Zn2SiGeP4 (space group I-4) / HSE12s / V/N: 19.6 Å³/atom
Cs3IrH6 (space group Fm-3m) / r2SCAN+D3(BJ)+SOC / V/N: 18.4 Å³/atom
ZrIrGe (space group Pnma) / DFT (r2SCAN) / V/N: 16.8 Å³/atom
Ti5MoZn4 (space group P4/mmm) / DFT (r2SCAN) / V/N: 15.4 Å³/atom
SrMg5SeS5 (space group P1) / PET-OMAD-S (machine-learned potential) / V/N: 19.4 Å³/atom
LaHfGe3 (space group P63/mmc) / DFT (r2SCAN) / V/N: 21.9 Å³/atom
Ta5W3 (space group R32) / PET-MAD-S 1.6 (machine-learned potential) / V/N: 17.5 Å³/atom
Ba2Pb (space group Pnma) / DFT (r2SCAN) / V/N: 45.3 Å³/atom
AgZn2AlSe4 (space group Fmm2) / hybrid DFT (HSE06) / V/N: 23.9 Å³/atom
PoSbBr (space group P3m1) / PET-MAD-S 1.6+D3(BJ) (machine-learned potential) / V/N: 33.1 Å³/atom
Pt2NiCu3 (space group C2/m) / PET-OMat-S (machine-learned potential) / V/N: 13.0 Å³/atom
CoNiIn6 (space group Pmn21) / DFT (PBEsol) / V/N: 20.3 Å³/atom
GeSi7C2 (space group P1) / DFT (PBEsol) (remark: doubtful: it relaxed to a cell whose proportions differ from the given one's by over 8%) / V/N: 16.0 Å³/atom
Ag4Hg2Sn2Se3S5 (space group P1) / SevenNet-0 (machine-learned potential) / V/N: 26.9 Å³/atom
In3BiSb2S6 (space group Cm) / r2SCAN+rVV10 / V/N: 26.1 Å³/atom
Pt2AuTe3 (space group P-3m1) / DFT (r2SCAN) / V/N: 23.7 Å³/atom